DFT results

Task: estimate the DFT-PBE result for Ru2NbTi(110) surface (P4/mmm) (d_slab = 4.3 Å) (remark: doubtful).
Answer: DOS near E_F (about ±0.2 eV) 0.838 states/eV per atom

Q: What does DFT-PBE give for Si2CGe(100) surface (Pmn21) (d_slab = 9.7 Å) (remark: doubtful: it includes the strain energy of another functional's geometry)?
A: The surface energy is 0.48 J m⁻².

Task: estimate the DFT-PBE result for Ta2ZrC3 (Pmmn).
Answer: calculated bandgap energy 0.00 eV

Q: What does DFT-PBE give for Ga2AlInO6 (R3)?
A: The enthalpy of formation is -1.99 eV per atom.

Task: estimate the mBJ result for PbZr2SiO8 (I-4m2) (remark: doubtful).
Answer: average electron effective mass 1.19 m_0

Task: estimate the PW91 result for wurtzite gallium monophosphide(10-10) surface (d_slab = 13.3 Å).
Answer: surface energy 0.64 J m⁻²
When GaP (F-43m) is measured, the surface energy is 2.6 J/m² (single crystal, (100) face, indentation bend fracture).

Task: estimate the r2SCAN+rVV10 result for neutral Pt on the Si site in Pd2Pt2GeSi (Pmmm) (24-atom supercell, referenced to the pure elements) (remark: doubtful: it includes the strain energy of another functional's geometry).
Answer: energy of formation 3.21 eV

Q: What does PET-OMAD-S (machine-learned potential) give for a neutral Hf vacancy in HfZrTiN3 (P3m1) (24-atom cell, from the pure elements)?
A: The energy of formation is 3.32 eV.

Q: What does DFT-PBEsol give for neutral Hf on the Zr site in TiZr2HfO8 (I-42m) (calculated in a cell of 24 atoms)?
A: The mean outward displacement of first-shell atoms from the defect site is -0.007 angstrom and the maximum displacement of a host atom from its unrelaxed position is 0.010 angstrom.

Q: What does TPSS give for Sn2Ni2Pd4Ge (Pm)?
A: The DOS near E_F (about ±0.4 eV) is 0.362 states/eV per atom.

Q: What does PBE+D3(BJ) give for SnGeO4(010) surface (Cmmm) (d_slab = 13.1 Å)?
A: The IP is 7.42 eV.

Task: estimate the PBE+D3(BJ) result for S (P3121).
Answer: mean electronic dielectric constant ε_∞ 5.973 and n_avg (long-wavelength limit, mean over directions) 2.444
In the lab, S (α, orthorhombic, Fddd) shows a refractive index of 2.0377 (at 589 nm, orthorhombic).

Task: estimate the DFT-PBEsol result for TiHfSi4(010) surface (Amm2) (d_slab = 7.2 Å).
Answer: DOS near E_F (about ±0.2 eV) 0.693 states/eV per atom

Task: estimate the DFT-PBE result for W substituting for Mo (site 2 of 2) in VMoN2 (P-3m1) (1 in 8).
Answer: unit-cell parameter a 5.621 angstrom, c lattice constant 5.508 angstrom, doped-site bond distance d_avg, averaged over the 6 nearest neighbours 2.103 angstrom and relative change in mean atomic volume 0.097 %

Q: What does PBE0 give for a Bi-for-Ge substitution (4-fold site) in Ge5SiN8 (R-3m) (1-in-10 replacement) (remark: doubtful: the moment doesn't fit the electron count, so bands are partly filled on this k-mesh)?
A: The calculated width of the largest electronic gap close to E_F is 0.756 eV, the calculated E_LUMO − E_HOMO is 0.000 eV, the total magnetic moment per cell is 0.556 μB and the largest local magnetic moment (spin contribution) is 0.100 μB.

Task: estimate the MACE-MPA-0+D3(BJ) (machine-learned potential) result for cadmium monoantimonide(001) surface (Pbca) (d_slab = 17.1 Å).
Answer: surface energy 0.52 J m⁻²

Task: estimate the LAK result for manganous sulfide (R-3m).
Answer: largest local magnetic moment (spin contribution) 4.308 μB
In the lab, MnS (α, Fm-3m) shows an ordered moment of 5 μB (for Mn, 4.2 K).

Task: estimate the DFT-PBE result for Co7Hf4Ge6 (Im-3m).
Answer: DOS near E_F (about ±0.4 eV) 0.490 states/eV per atom

Task: estimate the DFT-PBEsol result for a neutral missing N atom (next to 3 Nb and 3 Ta) in VNbTaN3 (P3m1) (calculated in a cell of 24 atoms).
Answer: mean outward displacement of first-shell atoms from the defect site 0.010 angstrom and maximum displacement of a host atom from its unrelaxed position 0.015 angstrom

Q: What does DFT-PBE give for a slab cut parallel to the (0001) plane of elemental antimony (thickness t ≈ 15 Å) (remark: doubtful)?
A: The DOS near E_F (about ±0.2 eV) is 0.121 states/eV per atom.

Q: What does PET-OMat-S (machine-learned potential) give for a neutral missing N atom (next to 6 Ti) in Ti2HfN3 (P-3m1) (24-atom supercell, referenced to the pure elements)?
A: The energy of formation is 2.84 eV.

Q: What does DFT-PBEsol give for LiGaSSe (Pmn21)?
A: The enthalpy of formation is -0.85 eV per atom.

Task: estimate the RPBE result for Nb2AsP (Imm2).
Answer: DOS near E_F (about ±0.4 eV) 0.276 states/eV per atom

Task: estimate the HSE06@PBE result for palladous bromide (C2/c).
Answer: calculated width of the largest electronic gap close to E_F 1.728 eV and calculated E_LUMO − E_HOMO 1.728 eV